Computed values

With ωB97X-D3(BJ), we obtain for gaseous CF3CH2OH⁻ (doublet, in loosely held pieces, anion of: 2,2,2-trifluoroethanol) (remark: the ion is at best metastable) a minimum internuclear distance r_min(C–O) of 1.365 angstrom, a minimum internuclear distance r_min(O–H) of 1.131 angstrom, a minimum internuclear distance r_min(C–H) of 1.102 angstrom, a distance between the C atoms of 1.516 angstrom and a minimum internuclear distance r_min(C–F) of 1.344 angstrom.